First-principles data

Compound & Case & Theory & Remark & Result \\
\hline
NiCl$_2$* → NiCl* + Cl* on Al/Ni-terminated NiAl(110) with 7.5 preadsorbed CH$_3$ per nm² & 0.94 nm² surface supercell & harmonic transition-state theory on r²SCAN+rVV10//rev-vdW-DF2 & the same calculation in rev-vdW-DF2 missed its lab check on clean surfaces' barriers; the layer rearranges into a higher form than its reference, and a lower one may exist; the layer has a lower arrangement that the search missed; the saddle has no imaginary mode on a rigid slab; the barrier may be too low, as DFT didn't follow the whole path & 200 °C forward rate constant, log10(k/s⁻¹) 6.8; 300 °C forward rate constant, log10(k/s⁻¹) 7.8; 400 °C forward rate constant, log10(k/s⁻¹) 8.6 \\
the reaction CH3CHCHC* → CH2CHCHC* + H* on Si/Ti-terminated C54-TiSi2(131) (axes a < b < c) & - & harmonic transition-state theory on optB88-vdW//rev-vdW-DF2 & the same calculation in rev-vdW-DF2 missed its lab check on barriers & 200 °C forward rate constant, log10(k/s⁻¹) 7.5; 300 °C forward rate constant, log10(k/s⁻¹) 8.4; 400 °C forward rate constant, log10(k/s⁻¹) 9.1; log₁₀(k_−1/s⁻¹), reverse step, per site with θ = 1 for each reacting adsorbate, T = 300 °C 8.7 \\
the reaction CH3C* → CH2C* + H* on Hf/N-terminated HfN(100) & - & harmonic transition-state theory on RPBE//rev-vdW-DF2 & - & 200 °C forward rate constant, log10(k/s⁻¹) 5.5; 300 °C forward rate constant, log10(k/s⁻¹) 6.7; 400 °C forward rate constant, log10(k/s⁻¹) 7.6; log₁₀(k_−1/s⁻¹), reverse step, per site with θ = 1 for each reacting adsorbate, T = 300 °C 3.0 \\
decomposition of surface-bound SiH$_3$Cl to surface-bound SiH$_2$Cl and H on Si-terminated IrSi(011) (b < a < c) bearing an Ir precoverage of 19.1 per nm² & 1.57 nm² surface supercell & harmonic transition-state theory on optB88-vdW//rev-vdW-DF2 & the same calculation in rev-vdW-DF2 missed its lab check on clean surfaces' barriers; it may split as it lands; the saddle is mainly another motion than the bond's breaking & 200 °C forward rate constant, log10(k/s⁻¹) 10.7; 300 °C forward rate constant, log10(k/s⁻¹) 10.9; 400 °C forward rate constant, log10(k/s⁻¹) 11.1 \\
reaction Hdmap* → dmap* + H* on Al/Cu-terminated θ-CuAl2(101) & Hdmap: 1-dimethylamino-2-propanol, dmap: 1-dimethylamino-2-propoxide & harmonic transition-state theory on RPBE//rev-vdW-DF2 & - & 200 °C forward rate constant, log10(k/s⁻¹) 10.3; 300 °C forward rate constant, log10(k/s⁻¹) 10.8; 400 °C forward rate constant, log10(k/s⁻¹) 11.2; log₁₀(k_−1/s⁻¹), reverse step, per site with θ = 1 for each reacting adsorbate, T = 300 °C 3.5; log10 of the probability of reaction per surface impingement from the gas at 300 °C -6.6 \\
the reaction Ru(C2H5)Cp(CO)2* → Ru(C2H5)Cp(CO)* + CO* on Ru(10-11) & - & harmonic transition-state theory on optB88-vdW//rev-vdW-DF2 & the same calculation in rev-vdW-DF2 missed its lab check on barriers; the saddle is mainly another motion than the bond's breaking & 200 °C forward rate constant, log10(k/s⁻¹) 10.0; 300 °C forward rate constant, log10(k/s⁻¹) 10.5; 400 °C forward rate constant, log10(k/s⁻¹) 10.9 \\
reaction Ir(C2H4)2(Cp)* → Ir(C2H4)2* + (Cp)* on Ir(111) precovered with 1.9 (Cp) per nm² & 1.61 nm² surface supercell & harmonic transition-state theory on r²SCAN+rVV10//rev-vdW-DF2 & the same calculation in rev-vdW-DF2 missed its lab check on clean surfaces' barriers; the layer has a lower arrangement that the search missed; the path may rise further; only an estimate, as no saddle converged; may be too fast, as any rise to the separated fragments isn't counted & 200 °C forward rate constant, log10(k/s⁻¹) 1.8; 300 °C forward rate constant, log10(k/s⁻¹) 3.6; 400 °C forward rate constant, log10(k/s⁻¹) 4.9 \\
decomposition step of surface-bound cyclic CCCH$_2$CHCHCHCHCH to cyclic CCCH$_2$CHCCHCHCH plus adsorbed H on Rh(100) & - & harmonic transition-state theory on optB88-vdW//rev-vdW-DF2 & the same calculation in rev-vdW-DF2 missed its lab check on barriers & 200 °C forward rate constant, log10(k/s⁻¹) 7.8; 300 °C forward rate constant, log10(k/s⁻¹) 8.7; 400 °C forward rate constant, log10(k/s⁻¹) 9.4; log₁₀(k_−1/s⁻¹), reverse step, per site with θ = 1 for each reacting adsorbate, T = 300 °C 8.3 \\
reaction HI* → H* + I* on Al-terminated Al$_3$Ti(110) precovered with 6.4 I per nm² & 1.4 nm² surface supercell & harmonic transition-state theory on RPBE//rev-vdW-DF2 & the layer has a lower arrangement that the search missed; may be too fast, as any rise to the separated fragments isn't counted & 200 °C forward rate constant, log10(k/s⁻¹) 0.2; 300 °C forward rate constant, log10(k/s⁻¹) 2.3; 400 °C forward rate constant, log10(k/s⁻¹) 3.7; log10 of the reactive sticking probability at 300 °C, assuming no blocking by the layer -13.2 \\
surface reaction CH$_3$CH(CH$_3$)OH* → CH$_3$C(CH$_3$)OH* + H* over Mo(110) in the presence of 2.3 adsorbed acac groups per nm² & 1.75 nm² cell, acac: acetylacetonate & harmonic transition-state theory on RPBE//rev-vdW-DF2 & the layer has a lower arrangement that the search missed; the barrier may be too high, as the path starts above the reactants' lowest state; may be too fast, as any rise to the separated fragments isn't counted; the reactant is unbound in this method, so this means little & 200 °C forward rate constant, log10(k/s⁻¹) 0.5; 300 °C forward rate constant, log10(k/s⁻¹) 2.8; 400 °C forward rate constant, log10(k/s⁻¹) 4.3 \\
transfer of SiI$_3$ from adsorbed cyclo[C(CH$_2$CH$_3$)(SiI$_3$)CHCHCHCH] to the (Co,Si)-terminated (110) face of CoSi$_2$ to leave an adsorbed EtCp ligand & - & harmonic transition-state theory on rev-vdW-DF2 & this method missed its lab check on barriers & 200 °C forward rate constant, log10(k/s⁻¹) 8.5; 300 °C forward rate constant, log10(k/s⁻¹) 9.0; 400 °C forward rate constant, log10(k/s⁻¹) 9.4; log₁₀(k_−1/s⁻¹), reverse step, per site with θ = 1 for each reacting adsorbate, T = 300 °C -5.9; log10 of the probability of reaction per surface impingement from the gas at 300 °C -0.1 \\
cyclo[CCCHCH$_2$CHCCHCH]* → CCHCH$_2$CHCCHCHC* on Pt(111) & - & harmonic transition-state theory on optB88-vdW//rev-vdW-DF2 & the same calculation in rev-vdW-DF2 missed its lab check on barriers & 200 °C forward rate constant, log10(k/s⁻¹) 3.2; 300 °C forward rate constant, log10(k/s⁻¹) 5.0; 400 °C forward rate constant, log10(k/s⁻¹) 6.3; log10(k$_{rev}$/s⁻¹) at 300 °C -1.8 \\
reaction Ni(tmeda)Cl2* → Ni(tmeda)Cl* + Cl* on Ni/Si-terminated NiSi(010) (axes b < a < c) & tmeda: tetramethylethylenediamine & harmonic transition-state theory on rev-vdW-DF2 & this method missed its lab check on barriers; the barrier may be too low, as DFT didn't follow the whole path; it probably has a faster way to split & 200 °C forward rate constant, log10(k/s⁻¹) 10.9; 300 °C forward rate constant, log10(k/s⁻¹) 11.2; 400 °C forward rate constant, log10(k/s⁻¹) 11.4; log₁₀(k_−1/s⁻¹), reverse step, per site with θ = 1 for each reacting adsorbate, T = 300 °C 4.4; log10 of the probability of reaction per surface impingement from the gas at 300 °C 0.0 \\
Zr(CH$_3$CH(CH$_2$)CH$_3$)I3* ⟶ ZrI$_3$* + CH$_3$CH(CH$_2$)CH$_3$* over the Al termination of D023-type ZrAl$_3$(110) & - & harmonic transition-state theory on r²SCAN+rVV10//rev-vdW-DF2 & the same calculation in rev-vdW-DF2 missed its lab check on barriers; close to its periodic image, so may depend on the cell's size & 200 °C forward rate constant, log10(k/s⁻¹) 5.5; 300 °C forward rate constant, log10(k/s⁻¹) 6.8; 400 °C forward rate constant, log10(k/s⁻¹) 7.7; log₁₀(k_−1/s⁻¹), reverse step, per site with θ = 1 for each reacting adsorbate, T = 300 °C 7.5 \\
the reaction Mo(N(CH3)2)2* → Mo(N(CH3)2)* + N(CH3)2* on Mo/Si-terminated tetragonal MoSi2(110) & - & harmonic transition-state theory on rev-vdW-DF2 & this method missed its lab check on barriers & 200 °C forward rate constant, log10(k/s⁻¹) -3.7; 300 °C forward rate constant, log10(k/s⁻¹) -0.8; 400 °C forward rate constant, log10(k/s⁻¹) 1.2; log₁₀(k_−1/s⁻¹), reverse step, per site with θ = 1 for each reacting adsorbate, T = 300 °C 5.4 \\
surface reaction NH$_3$* + O* ⟶ NH$_2$* + OH* on the Al/Ru-terminated RuAl(110) slab & - & harmonic transition-state theory on RPBE//rev-vdW-DF2 & the barrier may be too low, as DFT didn't follow the whole path & log10 of the forward rate coefficient in s⁻¹ per surface site at 200 °C, for unit coverages of the reactants 0.8; log10 of the forward rate coefficient in s⁻¹ per surface site at 300 °C, for unit coverages of the reactants 2.8; log10 of the forward rate coefficient in s⁻¹ per surface site at 400 °C, for unit coverages of the reactants 4.1; log₁₀(k_−1/s⁻¹), reverse step, per site with θ = 1 for each reacting adsorbate, T = 300 °C 7.2 \\
reaction ScCp2Cl* → ScCp2* + Cl* on Al/Sc-terminated Al3Sc(111) precovered with 10.3 Sc per nm² & 2.03 nm² surface supercell & harmonic transition-state theory on rev-vdW-DF2 & this method missed its lab check on clean surfaces' barriers; the program warned about an electronic state; an adsorbed state may be short-lived; it may split as it lands; may be too fast, as any rise to the separated fragments isn't counted & 200 °C forward rate constant, log10(k/s⁻¹) 11.4; 300 °C forward rate constant, log10(k/s⁻¹) 11.7; 400 °C forward rate constant, log10(k/s⁻¹) 11.8 \\
reaction NiCl$_2$* → NiCl* + Cl* on Ni-terminated δ-Ni$_2$Si(100) (axes b < a < c) precovered with 3.8 N(CH$_3$)$_2$ per nm² & 1.05 nm² surface supercell & harmonic transition-state theory on RPBE//rev-vdW-DF2 & the surface itself rearranges; the layer rearranges into a higher form than its reference, and a lower one may exist & 200 °C forward rate constant, log10(k/s⁻¹) 12.6; 300 °C forward rate constant, log10(k/s⁻¹) 12.7; 400 °C forward rate constant, log10(k/s⁻¹) 12.7; log10 of the reactive sticking probability at 300 °C, assuming no blocking by the layer 0.0 \\
WSi$_2$(112) surface reaction WOF$_4$* → WOF$_3$* + F* (tetragonal structure, Si-terminated slab, 14.5 at./nm² of preadsorbed F) & 1.24 nm² surface supercell & harmonic transition-state theory on rev-vdW-DF2 & this method missed its lab check on clean surfaces' barriers; the surface itself rearranges; the layer has a lower arrangement that the search missed; the layer rearranges into a higher form than its reference, and a lower one may exist; may include a further rebuilding of the surface; may be too fast, as any rise to the separated fragments isn't counted & 200 °C forward rate constant, log10(k/s⁻¹) -8.9; 300 °C forward rate constant, log10(k/s⁻¹) -5.3; 400 °C forward rate constant, log10(k/s⁻¹) -2.7 \\
the reaction Cu(CF2C(O)CHC(CF3)O)(cod)* → Cu(cod)* + CF2C(O)CHC(CF3)O* on Al/Cu-terminated η2-CuAl(001) (axes b < c < a) & cod: 1,5-cyclooctadiene & harmonic transition-state theory on r²SCAN+rVV10//rev-vdW-DF2 & the same calculation in rev-vdW-DF2 missed its lab check on barriers & 200 °C forward rate constant, log10(k/s⁻¹) 10.2; 300 °C forward rate constant, log10(k/s⁻¹) 10.9; 400 °C forward rate constant, log10(k/s⁻¹) 11.5; log₁₀(k_−1/s⁻¹), reverse step, per site with θ = 1 for each reacting adsorbate, T = 300 °C 3.2 \\
reaction Al(N(CH3)2)(EtCp)* → Al(N(CH3)2)* + (EtCp)* on Al-terminated Ni2Al3(10-11) & - & harmonic transition-state theory on rev-vdW-DF2 & this method missed its lab check on barriers & 200 °C forward rate constant, log10(k/s⁻¹) 8.4; 300 °C forward rate constant, log10(k/s⁻¹) 9.1; 400 °C forward rate constant, log10(k/s⁻¹) 9.7; log₁₀(k_−1/s⁻¹), reverse step, per site with θ = 1 for each reacting adsorbate, T = 300 °C 6.7 \\
reaction Co(CH3CH(CH2)NC(CH3)NCH(CH3)CH3)(iPr-amd)* → Co(iPr-amd)* + CH3CH(CH2)NC(CH3)NCH(CH3)CH3* on Co(0001) & iPr-amd: N,N'-diisopropylacetamidinate & harmonic transition-state theory on rev-vdW-DF2 & this method missed its lab check on barriers; the barrier may be far too high, as the path may not begin at the reactant's lowest pose & 200 °C forward rate constant, log10(k/s⁻¹) 8.1; 300 °C forward rate constant, log10(k/s⁻¹) 9.2; 400 °C forward rate constant, log10(k/s⁻¹) 10.0; log₁₀(k_−1/s⁻¹), reverse step, per site with θ = 1 for each reacting adsorbate, T = 300 °C 6.5 \\
decomposition of Ru(PF$_3$)$_2$* to Ru(PF$_3$)* + PF$_3$* on Si-covered Ru/Si-terminated RuSi(110) (CsCl structure type) at 14.4 Si/nm² & 0.97 nm² surface supercell & harmonic transition-state theory on rev-vdW-DF2 & this method missed its lab check on clean surfaces' barriers; the surface itself rearranges; the layer rearranges into a higher form than its reference, and a lower one may exist; the barrier may be too high, as the path starts above the reactants' lowest state & 200 °C forward rate constant, log10(k/s⁻¹) -3.0; 300 °C forward rate constant, log10(k/s⁻¹) 0.0; 400 °C forward rate constant, log10(k/s⁻¹) 2.1 \\
the reaction CH2OH* → HCHO* + H* on Si-terminated ZrSi2(021) (axes c < a < b) & - & harmonic transition-state theory on rev-vdW-DF2 & this method missed its lab check on barriers & 200 °C forward rate constant, log10(k/s⁻¹) 6.9; 300 °C forward rate constant, log10(k/s⁻¹) 7.9; 400 °C forward rate constant, log10(k/s⁻¹) 8.7; log₁₀(k_−1/s⁻¹), reverse step, per site with θ = 1 for each reacting adsorbate, T = 300 °C 3.4 \\
the reaction Si2H6* → 2 SiH3* on Co/Si-terminated CoSi(100) precovered with 1.9 (Cp) per nm² & 1.56 nm² cell & harmonic transition-state theory on optB88-vdW//rev-vdW-DF2 & the same calculation in rev-vdW-DF2 missed its lab check on clean surfaces' barriers; it may split as it lands & 200 °C forward rate constant, log10(k/s⁻¹) 6.8; 300 °C forward rate constant, log10(k/s⁻¹) 7.8; 400 °C forward rate constant, log10(k/s⁻¹) 8.5 \\
surface step NiCl$_2$* + H* → NiCl* + HCl* on the Si-terminated NiSi$_2$(111) surface carrying 7.8 preadsorbed H per nm² & 1.15 nm² surface supercell & harmonic transition-state theory on r²SCAN+rVV10//rev-vdW-DF2 & the same calculation in rev-vdW-DF2 missed its lab check on clean surfaces' barriers; the layer rearranges into a higher form than its reference, and a lower one may exist; it may split as it lands & log10 of the forward rate coefficient in s⁻¹ per surface site at 200 °C, for unit coverages of the reactants 2.9; log10 of the forward rate coefficient in s⁻¹ per surface site at 300 °C, for unit coverages of the reactants 4.7; log10 of the forward rate coefficient in s⁻¹ per surface site at 400 °C, for unit coverages of the reactants 6.0 \\
reaction Hf(N(CH3)2)* → Hf(CH3NCH2)* + H* on Si-terminated HfSi(210) (axes b < c < a) & - & harmonic transition-state theory on optB88-vdW//rev-vdW-DF2 & the same calculation in rev-vdW-DF2 missed its lab check on barriers; the barrier may be too low, as DFT didn't follow the whole path & 200 °C forward rate constant, log10(k/s⁻¹) 6.2; 300 °C forward rate constant, log10(k/s⁻¹) 7.6; 400 °C forward rate constant, log10(k/s⁻¹) 8.5; log₁₀(k_−1/s⁻¹), reverse step, per site with θ = 1 for each reacting adsorbate, T = 300 °C 7.9 \\
the reaction CO* → C* + O* on Al/Co-terminated CoAl(110) precovered with 6.6 O per nm² & 0.91 nm² cell & harmonic transition-state theory on r²SCAN+rVV10//rev-vdW-DF2 & the same calculation in rev-vdW-DF2 missed its lab check on clean surfaces' barriers; the energy of spin polarization is rev-vdW-DF2's; the program warned about an electronic state; the slab's lower magnetic state isn't used & 200 °C forward rate constant, log10(k/s⁻¹) -5.1; 300 °C forward rate constant, log10(k/s⁻¹) -2.1; 400 °C forward rate constant, log10(k/s⁻¹) 0.0 \\
TaCl$_5$* scission to TaCl$_4$* + Cl* on Si-terminated TaSi$_2$ (10$\bar{1}$2) precovered by 7.9 Cl nm⁻² & 1.53 nm² surface supercell & harmonic transition-state theory on optB88-vdW//rev-vdW-DF2 & the same calculation in rev-vdW-DF2 missed its lab check on clean surfaces' barriers; the surface itself rearranges; the layer rearranges into a lower form than its reference; the layer has a lower arrangement that the search missed; the saddle has no imaginary mode on a rigid slab; counts from the reactant's rearranged layer; the top may be too high, as its layer is in a higher form than the reactant's; may include a further rebuilding of the surface; may be too fast, as any rise to the separated fragments isn't counted & 200 °C forward rate constant, log10(k/s⁻¹) -7.7; 300 °C forward rate constant, log10(k/s⁻¹) -4.3; 400 °C forward rate constant, log10(k/s⁻¹) -1.9 \\
the reaction WO(CH3)Cl3* + H* → WOCl3* + CH4* on W(110) & - & harmonic transition-state theory on r²SCAN+rVV10//rev-vdW-DF2 & the same calculation in rev-vdW-DF2 missed its lab check on barriers; the barrier may be far too high, as the path may not begin at the reactant's lowest pose & log10 of the forward rate coefficient in s⁻¹ per surface site at 200 °C, for unit coverages of the reactants -2.0; log10 of the forward rate coefficient in s⁻¹ per surface site at 300 °C, for unit coverages of the reactants 0.7; log10 of the forward rate coefficient in s⁻¹ per surface site at 400 °C, for unit coverages of the reactants 2.6; log₁₀(k_−1/s⁻¹), reverse step, per site with θ = 1 for each reacting adsorbate, T = 300 °C -2.3 \\
reaction Ti(N(CH3)2)3(Cp)* + H* → Ti(N(CH3)2)3* + CpH* on N/Ti-terminated TiN(100) & - & harmonic transition-state theory on RPBE//rev-vdW-DF2 & the path may rise further; a lower path, on which other bonds change too, may exist; only an estimate, as no saddle converged & log10 of the forward rate coefficient in s⁻¹ per surface site at 200 °C, for unit coverages of the reactants 8.3; log10 of the forward rate coefficient in s⁻¹ per surface site at 300 °C, for unit coverages of the reactants 9.8; log10 of the forward rate coefficient in s⁻¹ per surface site at 400 °C, for unit coverages of the reactants 10.9 \\